{"compound": "Al31CeN32", "space_group": "P-43m", "method": "HSE06 hybrid DFT", "theoretical band-gap energy [eV]": 1.9}
{"compound": "In2Cu9Ca", "space_group": "P4/mbm", "method": "r2SCAN meta-GGA", "theoretical band-gap energy [eV]": 0.0}
{"compound": "Bi2TeS2", "space_group": "P321", "method": "HSE06 hybrid DFT", "theoretical band-gap energy [eV]": 1.3}
{"compound": "AlMoGe", "space_group": "F222", "method": "r2SCAN meta-GGA", "theoretical band-gap energy [eV]": 0.0}
{"compound": "BiPbLa2", "space_group": "R-3m", "method": "r2SCAN+rVV10", "theoretical band-gap energy [eV]": 0.0}
{"compound": "Ga2Al4O9", "space_group": "P-3c1", "method": "an optimally tuned hybrid with spin-orbit coupling", "theoretical band-gap energy [eV]": 8.0}
{"compound": "Cr2Si9C9P4", "space_group": "R3m", "method": "HSE06 hybrid DFT", "theoretical band-gap energy [eV]": 0.5}
{"compound": "TiAlO3", "space_group": "R32", "method": "HSE06 hybrid DFT", "theoretical band-gap energy [eV]": 1.2}